First-principles data

amorphous SiO2 surface with Si-CH3 species at an areal density of 4.1 nm⁻², C atom (in a molecule with no bond to the surface; bonded to 2 H, C and P) of intact adsorbed BuPO3H2, adsorbed at a surface density of 0.69 × 10¹⁴ per cm² by r2SCAN ΔSCF on r2SCAN+rVV10 geometries (remark: not checked against measurements; one small patch, and a learned potential made the glass) -> core-level C 1s binding-energy shift (relative to C bonded to 2 H, C and P in gaseous BuPO3H2) -1.08 eV, initial-state part of the C 1s shift (relative to C bonded to 2 H, C and P in gaseous BuPO3H2) -0.37 eV, final-state (screening) part of the C 1s shift (relative to C bonded to 2 H, C and P in gaseous BuPO3H2) -0.71 eV